{"compound": "CoPtO2", "space_group": "R-3m", "system": "(01-12) surface, no spin", "method": "DFT (r2SCAN)", "surface formation energy [J/m²]": 1.58}
{"compound": "Au(NO2)(NO3)4", "space_group": "P21/c", "system": "(001) surface", "method": "r2SCAN+rVV10", "surface formation energy [J/m²]": 0.21}
{"compound": "Tl2Pt3(20-21) surface", "space_group": "P63/mmc", "method": "DFT (r2SCAN)", "remark": "perhaps lowered by a distortion", "surface formation energy [J/m²]": 0.94}
{"compound": "CoBi17Y6O36(210) surface", "space_group": "P1", "method": "DFT (r2SCAN)", "surface formation energy [J/m²]": 0.44}
{"compound": "Al24Ga7CoN32(-111) surface", "space_group": "Cm", "method": "DFT (r2SCAN)", "surface formation energy [J/m²]": 2.31}
{"compound": "W3Ta2(001) surface", "space_group": "I4/mmm", "method": "DFT (r2SCAN)", "surface formation energy [J/m²]": 3.41}
{"compound": "TiV2O4", "space_group": "P-1", "system": "(010) surface", "method": "r2SCAN+U+rVV10", "surface formation energy [J/m²]": 1.44}
{"compound": "AgSbTe(010) surface", "space_group": "Pnma", "method": "r2SCAN+rVV10", "remark": "perhaps lowered by a distortion", "surface formation energy [J/m²]": 0.42}
{"compound": "ZnIr4Sc3(001) surface", "space_group": "P4/mmm", "method": "DFT-LDA", "surface formation energy [J/m²]": 2.47}
{"compound": "GeSiO4(01-12) surface", "space_group": "P3121", "method": "DFT (r2SCAN)", "surface formation energy [J/m²]": 1.02}
{"compound": "rutile germania(100) surface", "space_group": "P42/mnm", "method": "DFT (r2SCAN)", "surface formation energy [J/m²]": 1.19}
{"compound": "delafossite LuAgO2", "space_group": "R-3m", "system": "(01-12) surface", "method": "DFT (r2SCAN)", "surface formation energy [J/m²]": 0.84}
{"compound": "Zn8TiSi7Sb16(105) surface", "space_group": "I-4", "method": "DFT (r2SCAN)", "remark": "may be polar", "surface formation energy [J/m²]": 0.66}
{"compound": "Ti5PtBa6O18(10-10) surface", "space_group": "P3m1", "method": "r2SCAN+rVV10", "surface formation energy [J/m²]": 1.36}
{"compound": "stannite HgCu2GeS4(001) surface", "space_group": "I-42m", "method": "r2SCAN+rVV10", "surface formation energy [J/m²]": 0.53}
{"compound": "Cu2BeSiTe4", "space_group": "I-4", "system": "(100) surface", "method": "r2SCAN+rVV10", "surface formation energy [J/m²]": 0.79}